Relaxed structures from a DFT study of the reaction N-H* + SiH3(NiPr2) → N-SiH3* + HNiPr2 (first ligand exchange) on Si(100)-(2×1), with one NH2 and one H on each dimer, and every NH2 on the same side of the row

They can include metastable forms, forms that only their symmetry keeps from distorting, and reference structures, such as a clean host or a free molecule. Many lattices were held, and may come from another functional. Learned potentials proposed many of the starting structures, and made any amorphous part.

A slab (6 C, 45 H, 5 N and 57 Si atoms), relaxed in r2SCAN+rVV10 with the first 32 atoms held:
113
Lattice="10.8715 0 0 0 10.8715 0 0 0 30" pbc="T T F"
H 0.806 0.806 6.005
H 6.239 0.804 6
H 1.912 1.912 6.005
H 7.35 1.914 6
H 3.524 3.524 6.005
H 8.957 3.522 6
H 4.63 4.63 6.005
H 10.068 4.632 6
H 0.804 6.239 6
H 6.242 6.242 6.005
H 7.348 7.348 6.005
H 1.914 7.35 6
H 3.522 8.957 6
H 8.959 8.959 6.005
H 4.632 10.068 6
H 10.066 10.066 6.005
Si 0 0 6.928
Si 5.436 0 6.928
Si 2.718 2.718 6.928
Si 8.154 2.718 6.928
Si 0 5.436 6.928
Si 5.436 5.436 6.928
Si 2.718 8.154 6.928
Si 8.154 8.154 6.928
Si 4.077 1.359 8.287
Si 9.513 1.359 8.287
Si 1.359 4.077 8.287
Si 6.795 4.077 8.287
Si 4.077 6.795 8.287
Si 9.513 6.795 8.287
Si 1.359 9.513 8.287
Si 6.795 9.513 8.287
Si 8.128 0.023 9.641
Si 5.45 2.695 9.644
Si 10.85 2.743 9.644
Si 8.184 5.414 9.641
Si 2.693 5.456 9.643
Si 0.021 8.123 9.64
Si 5.413 8.18 9.641
Si 2.741 10.859 9.643
Si 1.367 1.374 10.926
Si 4.064 4.07 10.925
Si 6.806 6.801 10.909
Si 9.507 9.504 10.907
Si 6.789 1.359 11.078
Si 9.52 4.081 11.085
Si 1.353 6.784 11.083
Si 4.078 9.523 11.076
Si 5.459 5.423 12.204
Si 8.153 8.157 12.245
Si 0.012 10.853 12.202
Si 2.703 2.736 12.28
Si 5.435 0.003 12.489
Si 8.156 2.715 12.465
Si 0.011 5.421 12.508
Si 2.724 8.15 12.455
Si 9.595 1.268 13.665
Si 4.007 1.442 13.742
Si 6.722 4.14 13.713
Si 4.164 6.709 13.66
Si 9.444 6.869 13.727
Si 6.861 9.438 13.743
Si 1.285 9.569 13.698
Si 1.419 3.998 13.819
Si 2.206 0.484 14.918
Si 7.642 5.938 14.924
Si 5.917 7.623 14.942
Si 10.355 8.678 14.923
Si 8.644 10.409 14.943
Si 0.456 2.149 14.996
Si 4.935 3.242 14.954
Si 3.245 4.977 14.966
H 2.595 0.046 16.293
H 5.344 2.883 16.346
H 7.994 5.567 16.334
H 10.747 8.308 16.323
N 8.186 0.17 16.487
N 10.693 2.289 16.612
N 2.921 5.535 16.595
N 5.387 7.882 16.597
H 2 5.93 16.747
H 4.742 8.651 16.746
H 10.019 3.024 16.791
H 8.881 0.761 16.935
H 3.62 6.198 16.926
H 2.725 2.839 17.13
H 7.706 10.458 17.158
H 6.104 7.909 17.311
H 0.442 2.19 17.413
H 0.756 10.69 18.083
H 3.031 0.779 18.231
Si 2.453 3.366 18.488
H 1.401 4.404 18.557
H 1.925 9.504 18.688
C 1.418 10.446 18.919
H 3.719 3.905 19.062
C 2.436 0.69 19.151
N 1.787 1.997 19.327
H 9.955 1.733 19.463
H 10.326 3.457 19.624
H 0.8 10.275 19.807
C 10.367 2.49 20.135
H 3.915 10.265 20.069
C 3.405 0.338 20.281
H 4.161 1.119 20.401
C 0.932 2.142 20.519
H 0.909 1.165 21.014
H 9.729 2.552 21.021
H 1.517 4.155 21.102
H 2.882 0.22 21.235
C 1.495 3.145 21.525
H 2.515 2.877 21.814
H 0.877 3.18 22.428

A slab (6 C, 45 H, 5 N and 57 Si atoms), relaxed in r2SCAN+rVV10 with the first 32 atoms held:
113
Lattice="10.8715 0 0 0 10.8715 0 0 0 30" pbc="T T F"
H 0.806 0.806 6.005
H 6.239 0.804 6
H 1.912 1.912 6.005
H 7.35 1.914 6
H 3.524 3.524 6.005
H 8.957 3.522 6
H 4.63 4.63 6.005
H 10.068 4.632 6
H 0.804 6.239 6
H 6.242 6.242 6.005
H 7.348 7.348 6.005
H 1.914 7.35 6
H 3.522 8.957 6
H 8.959 8.959 6.005
H 4.632 10.068 6
H 10.066 10.066 6.005
Si 0 0 6.928
Si 5.436 0 6.928
Si 2.718 2.718 6.928
Si 8.154 2.718 6.928
Si 0 5.436 6.928
Si 5.436 5.436 6.928
Si 2.718 8.154 6.928
Si 8.154 8.154 6.928
Si 4.077 1.359 8.287
Si 9.513 1.359 8.287
Si 1.359 4.077 8.287
Si 6.795 4.077 8.287
Si 4.077 6.795 8.287
Si 9.513 6.795 8.287
Si 1.359 9.513 8.287
Si 6.795 9.513 8.287
Si 8.13 0.024 9.644
Si 5.474 2.691 9.638
Si 10.846 2.741 9.643
Si 8.167 5.416 9.645
Si 2.695 5.458 9.638
Si 0.016 8.143 9.645
Si 5.413 8.176 9.645
Si 2.741 10.84 9.637
Si 1.354 1.343 10.903
Si 4.095 4.079 10.896
Si 6.789 6.798 10.933
Si 9.508 9.526 10.934
Si 6.806 1.359 11.091
Si 9.498 4.074 11.078
Si 1.356 6.799 11.067
Si 4.079 9.513 11.082
Si 2.761 2.681 12.174
Si 5.425 5.434 12.25
Si 8.158 8.151 12.249
Si 10.861 0.023 12.257
Si 8.16 2.716 12.507
Si 10.868 5.434 12.451
Si 2.713 8.149 12.47
Si 5.449 10.864 12.483
Si 1.436 3.945 13.594
Si 4.017 1.426 13.718
Si 6.703 4.142 13.738
Si 4.123 6.719 13.745
Si 9.45 6.86 13.733
Si 6.864 9.427 13.742
Si 1.282 9.582 13.703
Si 9.613 1.322 13.792
Si 2.207 0.507 14.897
Si 3.156 4.875 14.876
Si 7.645 5.935 14.936
Si 10.357 8.678 14.928
Si 0.566 2.268 15.01
Si 4.908 3.221 14.966
Si 5.923 7.626 14.977
Si 8.631 10.401 14.966
H 2.604 0.039 16.259
H 8.011 5.577 16.345
H 10.748 8.301 16.329
H 5.303 2.871 16.362
H 1.521 5.709 16.376
N 8.092 0.077 16.524
N 2.373 5.16 16.489
H 2.744 2.615 16.594
N 0.411 2.863 16.621
N 5.441 7.902 16.634
H 10.408 3.329 16.85
H 4.796 8.66 16.822
H 8.704 0.677 17.062
H 2.971 5.671 17.137
H 7.586 10.316 17.128
H 6.146 7.852 17.358
Si 1.897 3.424 17.603
H 3.585 1.175 17.899
H 1.24 1.159 18.099
H 2.255 9.939 18.206
H 3.151 3.803 18.411
H 0.963 4.26 18.465
N 1.793 1.691 18.775
C 3.108 0.966 18.863
H 3.868 9.823 18.921
C 2.902 10.332 18.996
H 10.165 0.715 19.104
H 10.068 2.488 19.146
C 10.384 1.604 19.705
H 5.007 1.02 19.832
H 4.149 2.563 19.895
C 4.024 1.483 19.96
C 0.993 1.688 20.046
H 2.473 10.06 19.965
H 0.915 3.807 20.476
H 1.265 0.777 20.595
H 9.793 1.546 20.623
C 1.273 2.888 20.942
H 3.663 1.212 20.957
H 2.332 3.01 21.161
H 0.744 2.747 21.889

A slab (6 C, 45 H, 5 N and 57 Si atoms), relaxed in r2SCAN+rVV10 with the first 32 atoms held:
113
Lattice="10.8715 0 0 0 10.8715 0 0 0 30" pbc="T T F"
H 0.806 0.806 6.005
H 6.239 0.804 6
H 1.912 1.912 6.005
H 7.35 1.914 6
H 3.524 3.524 6.005
H 8.957 3.522 6
H 4.63 4.63 6.005
H 10.068 4.632 6
H 0.804 6.239 6
H 6.242 6.242 6.005
H 7.348 7.348 6.005
H 1.914 7.35 6
H 3.522 8.957 6
H 8.959 8.959 6.005
H 4.632 10.068 6
H 10.066 10.066 6.005
Si 0 0 6.928
Si 5.436 0 6.928
Si 2.718 2.718 6.928
Si 8.154 2.718 6.928
Si 0 5.436 6.928
Si 5.436 5.436 6.928
Si 2.718 8.154 6.928
Si 8.154 8.154 6.928
Si 4.077 1.359 8.287
Si 9.513 1.359 8.287
Si 1.359 4.077 8.287
Si 6.795 4.077 8.287
Si 4.077 6.795 8.287
Si 9.513 6.795 8.287
Si 1.359 9.513 8.287
Si 6.795 9.513 8.287
Si 8.13 0.023 9.645
Si 5.473 2.691 9.638
Si 10.846 2.741 9.642
Si 8.166 5.417 9.646
Si 2.695 5.458 9.637
Si 0.017 8.142 9.645
Si 5.414 8.176 9.645
Si 2.742 10.839 9.636
Si 1.355 1.343 10.901
Si 4.095 4.079 10.897
Si 6.788 6.798 10.935
Si 9.507 9.524 10.934
Si 6.803 1.358 11.091
Si 9.497 4.073 11.076
Si 1.357 6.798 11.067
Si 4.08 9.512 11.083
Si 2.76 2.68 12.173
Si 10.864 0.021 12.254
Si 5.423 5.434 12.252
Si 8.156 8.152 12.252
Si 10.867 5.433 12.449
Si 8.158 2.716 12.504
Si 2.715 8.147 12.471
Si 5.448 10.863 12.486
Si 1.434 3.945 13.593
Si 4.014 1.426 13.718
Si 6.702 4.14 13.738
Si 4.121 6.716 13.749
Si 9.449 6.857 13.732
Si 6.864 9.427 13.749
Si 1.286 9.581 13.702
Si 9.612 1.319 13.782
Si 2.204 0.509 14.901
Si 3.153 4.87 14.88
Si 7.645 5.933 14.938
Si 10.361 8.674 14.923
Si 0.557 2.267 15.001
Si 4.905 3.22 14.966
Si 5.922 7.623 14.98
Si 8.64 10.399 14.964
H 2.603 0.046 16.264
H 8.013 5.57 16.346
H 10.751 8.301 16.326
H 5.295 2.874 16.364
H 1.536 5.71 16.393
N 8.139 0.089 16.529
N 2.378 5.146 16.497
H 2.716 2.593 16.609
N 0.385 2.867 16.608
N 5.434 7.894 16.637
H 10.388 3.35 16.822
H 4.772 8.64 16.816
H 8.754 0.716 17.031
H 2.985 5.64 17.149
H 7.667 10.334 17.165
H 6.145 7.882 17.355
Si 1.861 3.409 17.608
H 1.236 1.121 18.045
H 3.595 1.228 18.011
H 2.314 9.94 18.181
H 3.111 3.764 18.433
H 0.932 4.263 18.456
N 1.724 1.66 18.762
C 3.055 0.98 18.931
H 10.159 0.484 18.965
H 9.922 2.245 18.971
H 3.885 9.864 18.991
C 2.898 10.336 19.017
C 10.274 1.396 19.561
C 0.85 1.602 19.982
H 2.42 10.025 19.951
H 4.854 1.061 20.076
C 3.856 1.507 20.11
H 3.966 2.59 20.06
H 9.641 1.304 20.447
H 0.516 3.695 20.422
H 1.16 0.719 20.555
C 0.982 2.824 20.882
H 3.406 1.227 21.067
H 2.02 3.073 21.095
H 0.479 2.617 21.831

A slab (6 C, 45 H, 5 N and 57 Si atoms), relaxed in r2SCAN+rVV10 with the first 32 atoms held:
113
Lattice="10.8715 0 0 0 10.8715 0 0 0 30" pbc="T T F"
H 0.806 0.806 6.005
H 6.239 0.804 6
H 1.912 1.912 6.005
H 7.35 1.914 6
H 3.524 3.524 6.005
H 8.957 3.522 6
H 4.63 4.63 6.005
H 10.068 4.632 6
H 0.804 6.239 6
H 6.242 6.242 6.005
H 7.348 7.348 6.005
H 1.914 7.35 6
H 3.522 8.957 6
H 8.959 8.959 6.005
H 4.632 10.068 6
H 10.066 10.066 6.005
Si 0 0 6.928
Si 5.436 0 6.928
Si 2.718 2.718 6.928
Si 8.154 2.718 6.928
Si 0 5.436 6.928
Si 5.436 5.436 6.928
Si 2.718 8.154 6.928
Si 8.154 8.154 6.928
Si 4.077 1.359 8.287
Si 9.513 1.359 8.287
Si 1.359 4.077 8.287
Si 6.795 4.077 8.287
Si 4.077 6.795 8.287
Si 9.513 6.795 8.287
Si 1.359 9.513 8.287
Si 6.795 9.513 8.287
Si 8.131 0.023 9.645
Si 5.474 2.691 9.639
Si 10.846 2.741 9.643
Si 8.167 5.415 9.644
Si 2.695 5.458 9.637
Si 0.017 8.144 9.646
Si 5.413 8.177 9.644
Si 2.739 10.841 9.637
Si 1.35 1.342 10.906
Si 4.095 4.08 10.897
Si 6.788 6.796 10.929
Si 9.51 9.528 10.937
Si 6.806 1.36 11.092
Si 9.498 4.072 11.078
Si 1.358 6.8 11.067
Si 4.077 9.514 11.081
Si 2.76 2.68 12.173
Si 5.423 5.437 12.249
Si 8.159 8.146 12.243
Si 10.858 0.027 12.269
Si 10.869 5.434 12.448
Si 8.161 2.715 12.509
Si 2.714 8.152 12.471
Si 5.445 10.865 12.481
Si 1.435 3.947 13.591
Si 4.016 1.428 13.72
Si 6.702 4.142 13.734
Si 4.125 6.724 13.747
Si 9.451 6.858 13.729
Si 6.863 9.423 13.729
Si 1.285 9.584 13.71
Si 9.606 1.324 13.809
Si 2.204 0.515 14.906
Si 3.158 4.876 14.87
Si 7.647 5.933 14.933
Si 10.358 8.675 14.925
Si 0.562 2.279 15.014
Si 4.907 3.225 14.963
Si 5.93 7.627 14.978
Si 8.623 10.388 14.964
H 2.605 0.055 16.273
H 8.013 5.571 16.342
H 10.743 8.296 16.327
H 5.304 2.883 16.36
H 1.536 5.713 16.383
H 2.742 2.611 16.546
N 2.386 5.16 16.489
N 8.041 10.869 16.527
N 0.42 2.897 16.618
N 5.475 7.908 16.64
H 10.418 3.352 16.866
H 4.842 8.666 16.859
H 7.445 10.232 17.037
H 2.991 5.667 17.134
H 8.66 0.491 17.156
H 6.171 7.801 17.365
Si 1.912 3.421 17.582
H 1.555 1.046 17.908
H 3.844 1.495 18.152
H 2.899 10.029 18.174
H 3.199 3.758 18.354
H 1.024 4.254 18.489
H 10.004 1.633 18.559
H 10.588 10.828 18.604
N 1.861 1.619 18.696
C 3.252 1.143 19.005
H 4.381 10.186 19.131
C 3.332 10.491 19.066
C 10.436 0.862 19.202
C 0.873 1.36 19.799
H 2.823 10.086 19.945
H 9.723 0.628 19.998
H 3.751 2.852 20.24
H 0.053 3.33 20.173
C 3.817 1.764 20.272
H 1.287 0.554 20.416
H 4.871 1.489 20.358
C 0.637 2.569 20.692
H 1.57 3.031 21.015
H 3.308 1.393 21.167
H 0.086 2.251 21.582

A slab (6 C, 45 H, 5 N and 57 Si atoms), relaxed in r2SCAN+rVV10 with the first 32 atoms held:
113
Lattice="10.8715 0 0 0 10.8715 0 0 0 30" pbc="T T F"
H 0.806 0.806 6.005
H 6.239 0.804 6
H 1.912 1.912 6.005
H 7.35 1.914 6
H 3.524 3.524 6.005
H 8.957 3.522 6
H 4.63 4.63 6.005
H 10.068 4.632 6
H 0.804 6.239 6
H 6.242 6.242 6.005
H 7.348 7.348 6.005
H 1.914 7.35 6
H 3.522 8.957 6
H 8.959 8.959 6.005
H 4.632 10.068 6
H 10.066 10.066 6.005
Si 0 0 6.928
Si 5.436 0 6.928
Si 2.718 2.718 6.928
Si 8.154 2.718 6.928
Si 0 5.436 6.928
Si 5.436 5.436 6.928
Si 2.718 8.154 6.928
Si 8.154 8.154 6.928
Si 4.077 1.359 8.287
Si 9.513 1.359 8.287
Si 1.359 4.077 8.287
Si 6.795 4.077 8.287
Si 4.077 6.795 8.287
Si 9.513 6.795 8.287
Si 1.359 9.513 8.287
Si 6.795 9.513 8.287
Si 8.129 0.022 9.64
Si 5.449 2.696 9.644
Si 10.85 2.743 9.644
Si 8.184 5.415 9.641
Si 2.693 5.457 9.644
Si 0.022 8.122 9.639
Si 5.415 8.176 9.641
Si 2.743 10.857 9.643
Si 1.367 1.372 10.924
Si 4.063 4.07 10.928
Si 6.805 6.797 10.913
Si 9.505 9.498 10.905
Si 6.79 1.36 11.073
Si 9.52 4.083 11.084
Si 1.352 6.785 11.084
Si 4.079 9.515 11.074
Si 5.459 5.418 12.212
Si 8.151 8.155 12.248
Si 0.015 10.844 12.196
Si 2.701 2.734 12.281
Si 8.155 2.719 12.462
Si 0.005 5.428 12.51
Si 2.723 8.146 12.459
Si 5.443 10.866 12.477
Si 9.599 1.268 13.649
Si 4.014 1.426 13.724
Si 6.725 4.137 13.725
Si 4.168 6.711 13.665
Si 9.434 6.866 13.738
Si 6.869 9.442 13.747
Si 1.293 9.573 13.703
Si 1.424 4.019 13.817
Si 2.202 0.504 14.904
Si 4.92 3.228 14.934
Si 7.636 5.938 14.944
Si 5.915 7.632 14.949
Si 10.373 8.663 14.932
Si 8.693 10.39 14.933
Si 0.449 2.185 14.96
Si 3.247 4.996 14.979
H 2.571 0.097 16.295
H 5.314 2.851 16.331
H 10.738 8.324 16.344
H 7.996 5.571 16.35
N 10.683 2.46 16.548
N 2.922 5.707 16.518
N 8.464 0.074 16.585
N 5.35 7.903 16.587
H 7.735 0.767 16.726
H 4.655 8.631 16.713
H 10.07 1.703 16.851
H 3.652 6.325 16.864
H 0.055 4.998 17.116
H 2.528 5.15 17.264
H 6.049 7.986 17.315
H 8.368 10.226 17.292
Si 0.177 3.648 17.733
H 2.721 1.209 18.25
H 2.573 9.58 18.211
H 0.645 0.28 18.339
H 1.572 3.566 18.255
H 10.1 3.537 18.865
H 4.11 10.16 18.883
C 3.027 10.12 19.049
H 10.228 9.399 19.139
N 0.98 0.706 19.198
C 2.449 0.664 19.163
H 9.293 0.028 19.323
C 9.952 10.194 19.84
H 2.857 9.538 19.959
H 4.147 1.474 20.215
C 0.312 0.065 20.342
C 3.063 1.409 20.339
H 2.661 2.422 20.41
H 9.393 9.748 20.666
H 0.98 10.203 20.822
H 10.06 1.803 20.948
H 2.872 0.891 21.284
C 10.776 1.102 21.386
H 0.76 1.678 21.739
H 10.31 0.618 22.25

A slab (6 C, 45 H, 5 N and 57 Si atoms), relaxed in r2SCAN+rVV10 with the first 32 atoms held:
113
Lattice="10.8715 0 0 0 10.8715 0 0 0 30" pbc="T T F"
H 0.806 0.806 6.005
H 6.239 0.804 6
H 1.912 1.912 6.005
H 7.35 1.914 6
H 3.524 3.524 6.005
H 8.957 3.522 6
H 4.63 4.63 6.005
H 10.068 4.632 6
H 0.804 6.239 6
H 6.242 6.242 6.005
H 7.348 7.348 6.005
H 1.914 7.35 6
H 3.522 8.957 6
H 8.959 8.959 6.005
H 4.632 10.068 6
H 10.066 10.066 6.005
Si 0 0 6.928
Si 5.436 0 6.928
Si 2.718 2.718 6.928
Si 8.154 2.718 6.928
Si 0 5.436 6.928
Si 5.436 5.436 6.928
Si 2.718 8.154 6.928
Si 8.154 8.154 6.928
Si 4.077 1.359 8.287
Si 9.513 1.359 8.287
Si 1.359 4.077 8.287
Si 6.795 4.077 8.287
Si 4.077 6.795 8.287
Si 9.513 6.795 8.287
Si 1.359 9.513 8.287
Si 6.795 9.513 8.287
Si 8.128 0.024 9.641
Si 5.449 2.697 9.645
Si 10.85 2.742 9.641
Si 8.18 5.416 9.642
Si 2.694 5.457 9.645
Si 0.022 8.124 9.638
Si 5.412 8.178 9.641
Si 2.745 10.854 9.642
Si 1.367 1.369 10.916
Si 4.064 4.072 10.932
Si 6.796 6.799 10.914
Si 9.507 9.502 10.905
Si 6.787 1.36 11.078
Si 9.517 4.08 11.079
Si 1.358 6.792 11.083
Si 4.082 9.518 11.08
Si 5.449 5.427 12.224
Si 8.143 8.163 12.239
Si 0.017 10.85 12.195
Si 2.701 2.724 12.272
Si 8.156 2.715 12.463
Si 0.005 5.43 12.492
Si 2.728 8.151 12.469
Si 5.443 10.868 12.49
Si 9.598 1.26 13.65
Si 4.003 1.428 13.737
Si 6.731 4.143 13.72
Si 4.154 6.708 13.696
Si 9.432 6.867 13.709
Si 1.3 9.591 13.706
Si 1.417 4.01 13.791
Si 6.872 9.442 13.755
Si 2.192 0.519 14.941
Si 4.935 3.23 14.937
Si 7.644 5.946 14.932
Si 10.371 8.66 14.9
Si 0.436 2.202 14.965
Si 3.234 4.948 14.98
Si 5.918 7.631 14.957
Si 8.682 10.4 14.965
H 2.564 0.119 16.338
H 5.324 2.858 16.335
H 8.012 5.585 16.337
H 10.801 8.214 16.264
N 10.614 2.513 16.527
N 8.434 0.088 16.597
N 2.842 5.342 16.623
N 5.405 7.895 16.61
H 4.588 8.484 16.731
H 7.594 0.626 16.778
H 9.94 1.778 16.768
H 1.943 5.772 16.801
H 10.766 5.117 16.87
H 3.565 5.824 17.147
H 6.125 8.205 17.253
H 8.61 10.29 17.359
Si 10.639 3.835 17.62
H 0.152 10.176 17.611
H 9.761 8.28 18.013
H 9.351 3.848 18.364
H 1.3 8.154 18.448
H 0.864 3.792 18.622
N 9.59 9.089 18.604
C 10.845 9.862 18.65
H 7.849 7.094 18.906
H 2.096 9.622 19.037
H 9.847 0.849 19.144
C 1.177 9.031 19.093
H 0.73 0.867 19.38
C 10.701 0.256 19.481
H 9.413 6.519 19.505
H 7.054 9.448 19.564
C 8.57 7.178 19.728
C 9.023 8.623 19.884
H 1.069 8.681 20.125
C 7.857 9.512 20.305
H 8.156 10.558 20.383
H 10.569 0.031 20.544
H 8.083 6.814 20.636
H 9.791 8.657 20.673
H 7.455 9.197 21.272

A slab (6 C, 45 H, 5 N and 57 Si atoms), relaxed in r2SCAN+rVV10 with the first 32 atoms held:
113
Lattice="10.8715 0 0 0 10.8715 0 0 0 30" pbc="T T F"
H 0.806 0.806 6.005
H 6.239 0.804 6
H 1.912 1.912 6.005
H 7.35 1.914 6
H 3.524 3.524 6.005
H 8.957 3.522 6
H 4.63 4.63 6.005
H 10.068 4.632 6
H 0.804 6.239 6
H 6.242 6.242 6.005
H 7.348 7.348 6.005
H 1.914 7.35 6
H 3.522 8.957 6
H 8.959 8.959 6.005
H 4.632 10.068 6
H 10.066 10.066 6.005
Si 0 0 6.928
Si 5.436 0 6.928
Si 2.718 2.718 6.928
Si 8.154 2.718 6.928
Si 0 5.436 6.928
Si 5.436 5.436 6.928
Si 2.718 8.154 6.928
Si 8.154 8.154 6.928
Si 4.077 1.359 8.287
Si 9.513 1.359 8.287
Si 1.359 4.077 8.287
Si 6.795 4.077 8.287
Si 4.077 6.795 8.287
Si 9.513 6.795 8.287
Si 1.359 9.513 8.287
Si 6.795 9.513 8.287
Si 8.131 0.024 9.642
Si 5.459 2.695 9.643
Si 10.848 2.741 9.641
Si 8.177 5.412 9.642
Si 2.695 5.459 9.641
Si 0.022 8.133 9.643
Si 5.413 8.176 9.641
Si 2.739 10.85 9.643
Si 1.357 1.361 10.919
Si 4.076 4.077 10.917
Si 6.795 6.794 10.915
Si 9.513 9.517 10.919
Si 6.796 1.359 11.08
Si 9.511 4.073 11.08
Si 1.359 6.795 11.078
Si 4.076 9.512 11.078
Si 0 0.004 12.24
Si 2.719 2.717 12.235
Si 5.44 5.431 12.233
Si 8.157 8.151 12.23
Si 8.161 2.707 12.483
Si 0.007 5.426 12.474
Si 2.724 8.147 12.477
Si 5.441 10.864 12.475
Si 9.605 1.297 13.744
Si 4.006 1.424 13.716
Si 1.449 4.014 13.729
Si 6.723 4.139 13.718
Si 4.17 6.73 13.723
Si 9.446 6.86 13.71
Si 6.887 9.447 13.721
Si 1.29 9.581 13.716
Si 2.21 0.503 14.931
Si 4.922 3.221 14.927
Si 7.646 5.94 14.915
Si 10.361 8.657 14.918
Si 0.531 2.241 14.982
Si 3.243 4.955 14.965
Si 5.963 7.669 14.961
Si 8.673 10.382 14.968
H 2.592 0.123 16.329
H 5.286 2.841 16.328
H 8.028 5.565 16.312
H 10.743 8.282 16.314
N 0.275 2.725 16.632
N 2.957 5.449 16.613
N 5.67 8.147 16.616
N 8.358 10.833 16.62
H 2.496 6.343 16.737
H 5.17 9.02 16.743
H 7.942 0.872 16.776
H 10.643 3.587 16.812
H 8.248 3.338 17.193
H 2.519 4.763 17.22
H 5.248 7.439 17.208
H 7.88 10.143 17.189
H 10.807 2.011 17.267
H 0.545 6.203 17.992
H 8.966 6.546 18.058
H 6.873 2.761 18.152
C 7.911 3.102 18.207
H 8.518 2.278 18.593
H 0.112 7.812 18.598
H 7.418 5.124 18.659
C 0.072 6.743 18.817
C 9.498 6.307 18.992
C 8.016 4.323 19.115
N 9.4 4.845 19.17
H 1.069 4.092 19.397
H 0.661 6.574 19.726
H 8.936 8.178 19.926
Si 10.614 3.985 20.049
H 10.223 2.556 20.074
C 8.84 7.105 20.119
H 7.775 6.88 20.205
H 6.361 3.752 20.4
C 7.421 4.009 20.49
H 7.928 3.152 20.944
H 9.317 6.884 21.08
H 7.513 4.856 21.172
H 10.794 4.427 21.464

A slab (6 C, 45 H, 5 N and 57 Si atoms), relaxed in r2SCAN+rVV10 with the first 32 atoms held:
113
Lattice="10.8715 0 0 0 10.8715 0 0 0 30" pbc="T T F"
H 0.806 0.806 6.005
H 6.239 0.804 6
H 1.912 1.912 6.005
H 7.35 1.914 6
H 3.524 3.524 6.005
H 8.957 3.522 6
H 4.63 4.63 6.005
H 10.068 4.632 6
H 0.804 6.239 6
H 6.242 6.242 6.005
H 7.348 7.348 6.005
H 1.914 7.35 6
H 3.522 8.957 6
H 8.959 8.959 6.005
H 4.632 10.068 6
H 10.066 10.066 6.005
Si 0 0 6.928
Si 5.436 0 6.928
Si 2.718 2.718 6.928
Si 8.154 2.718 6.928
Si 0 5.436 6.928
Si 5.436 5.436 6.928
Si 2.718 8.154 6.928
Si 8.154 8.154 6.928
Si 4.077 1.359 8.287
Si 9.513 1.359 8.287
Si 1.359 4.077 8.287
Si 6.795 4.077 8.287
Si 4.077 6.795 8.287
Si 9.513 6.795 8.287
Si 1.359 9.513 8.287
Si 6.795 9.513 8.287
Si 8.131 0.024 9.641
Si 5.46 2.695 9.642
Si 10.848 2.741 9.642
Si 8.176 5.411 9.642
Si 2.696 5.458 9.641
Si 0.022 8.133 9.642
Si 5.414 8.176 9.642
Si 2.738 10.849 9.643
Si 1.356 1.36 10.918
Si 4.078 4.077 10.916
Si 6.796 6.792 10.917
Si 9.513 9.517 10.918
Si 6.798 1.361 11.081
Si 9.51 4.072 11.082
Si 1.359 6.794 11.076
Si 4.077 9.512 11.077
Si 10.868 0.007 12.242
Si 2.722 2.715 12.231
Si 5.439 5.432 12.237
Si 8.16 8.149 12.229
Si 8.161 2.708 12.49
Si 0.007 5.426 12.473
Si 2.725 8.145 12.473
Si 5.444 10.866 12.472
Si 4.013 1.428 13.714
Si 1.45 4.011 13.72
Si 6.724 4.143 13.727
Si 4.166 6.729 13.727
Si 9.449 6.861 13.714
Si 6.888 9.446 13.715
Si 1.292 9.581 13.708
Si 9.603 1.297 13.754
Si 2.219 0.498 14.921
Si 4.921 3.226 14.935
Si 7.645 5.95 14.92
Si 10.371 8.658 14.92
Si 0.545 2.233 14.975
Si 3.232 4.954 14.966
Si 5.959 7.674 14.958
Si 8.672 10.373 14.969
H 2.593 0.122 16.323
H 5.291 2.84 16.333
H 8.021 5.599 16.324
H 10.765 8.292 16.316
N 0.332 2.698 16.634
N 2.907 5.439 16.611
N 5.668 8.158 16.612
N 8.339 10.79 16.629
H 2.401 6.311 16.718
H 5.139 9.015 16.73
H 7.867 0.801 16.79
H 10.636 3.505 16.865
H 2.459 4.734 17.189
H 5.261 7.444 17.208
H 7.876 10.067 17.171
H 0.116 1.959 17.294
H 10.222 5.741 17.417
H 8.33 2.808 17.457
H 7.45 4.226 18.024
C 7.744 3.21 18.292
H 6.825 2.624 18.395
C 10.394 6.139 18.421
H 10.124 7.199 18.407
H 0.591 6.071 18.643
H 9.36 1.175 19.127
H 8.51 5.528 19.174
N 9.811 3.936 19.444
H 0.788 2.034 19.535
C 9.561 5.399 19.458
C 8.568 3.149 19.576
H 1.497 4.326 19.716
C 8.832 1.692 19.933
H 7.879 1.179 20.083
Si 0.439 3.359 20.091
H 7.965 3.586 20.392
C 9.738 6.01 20.848
H 9.409 1.586 20.857
H 9.421 7.056 20.856
H 10.788 5.981 21.159
H 0.475 3.226 21.578
H 9.149 5.468 21.594
